## copper interstitial at the interface between CoSi2(001) and Si(001), sevenfold structure, 1.69×10¹⁴/cm²
r2SCAN results
remark: another sort of site lies lower; a lone dopant may differ; an idealized interface; this method failed its lab check
change in n-type Schottky barrier height (doped − undoped): 0.00 eV